Calculated properties

| formula | system | functional | remark | result |
|---|---|---|---|---|
| interstitial H at the coincidence interface of Al-terminated θ-CuAl2(001) with two sheets of graphene | most stable interstitial site, one solute atom per 1.08 nm², matched at 3:20 surface cells, rotated by 15°, graphene strained by 3.5% and -0.4% | r2SCAN+rVV10 | not checked against measurements; an idealized interface, with no sites tried inside the graphene | segregation energy from an interstitial site in bulk CuAl2 (negative if bound) -0.54 eV |
| interstitial H solute at the symmetric tilt grain boundary of θ-CuAl₂ with boundary plane (101) and tilt axis [010] | solute concentration at the boundary of 1 atom/0.92 nm² | RPBE | not checked against measurements; a lower structure of the clean boundary exists | segregation energy from an interstitial site in bulk CuAl2 (negative if bound) (most stable site) -0.07 eV |
| interstitial N at the coincidence interface of Al-terminated θ-CuAl2(001) with Ti(0001) | interfacial solute density of one atom per 1.08 nm², 3:15 surface cells in coincidence at 15°, titanium layer strained by 0.1% and -3.6% | RPBE | not checked against measurements; an idealized interface, with no sites tried inside the Ti; the partner has distorted; the interface was relaxed in a higher electronic state | segregation energy from an interstitial site in bulk CuAl2 (negative if bound) (most stable site) -1.81 eV |
| interstitial H at the metastable form of the coincidence interface of Al-terminated θ-CuAl2(001) with Ta-terminated WC-type TaN(0001) | area per solute 1.08 nm², supercell with 3:15 surface cells, rotation angle 15°, in-plane strains in TaN of 0.1% and -3.7% | DFT (r2SCAN) | not checked against measurements; an idealized interface, with no sites tried inside the TaN; the clean interface may be only metastable | segregation energy from an interstitial site in bulk CuAl2 (negative if bound) (most stable site) -0.42 eV |